LaAuO2 in R-3m, +1.5% biaxial strain in the (0001) plane, other dimensions held
functional: BLYP
remark: without LO-TO splitting
highest phonon wavenumber at q = 0 (without LO–TO splitting): 557 cm^-1

Y₄MgSe₇ in No. 8, +3% uniaxial strain along [010]
functional: r²SCAN
remark: doubtful: the cells may differ in a second way, such as a distortion that only some of them made, so their differences needn't come from the stated change; without LO-TO splitting
highest phonon wavenumber at q = 0 (without LO–TO splitting): 246 cm^-1

PdBa₃O₄ in No. 139
functional: PET-MAD-S 1.6 (machine-learned potential)
remark: without LO-TO splitting
highest phonon wavenumber at q = 0 (without LO–TO splitting): 617 cm^-1

V3Ni2 in I4/mmm, -1% uniaxial strain along [001]
functional: MEAM (force field)
remark: without LO-TO splitting
highest phonon wavenumber at q = 0 (without LO–TO splitting): 402 cm^-1